TiNbC<sub>2</sub> in R-3m, #166, (11-20) surface, 9.3 Å film by GGA-PBE (remark: doubtful: it includes the strain energy of another functional's geometry) → surface formation energy 3.32 J/m2